{"compound": "L12 Ir3Ti", "space_group": "No. 221", "system": "(311) surface plane, 3.5 Å film", "method": "HSE", "remark": "doubtful: it includes the strain energy of another functional's geometry", "surface energy per unit area [J/m²]": 3.3}
{"compound": "KRhTe2", "space_group": "No. 164", "system": "(10-10) surface plane, 17.7 Å film", "method": "GGA-PBEsol", "surface energy per unit area [J/m²]": 0.5}
{"compound": "RhNbO4", "space_group": "P2/c", "system": "(001) surface, 5.1 Å film", "method": "HSE", "surface energy per unit area [J/m²]": 1.3}
{"compound": "Cs2AgCuO4", "space_group": "Amm2", "system": "(010) surface, 7.8 Å film", "method": "HSE", "surface energy per unit area [J/m²]": 0.2}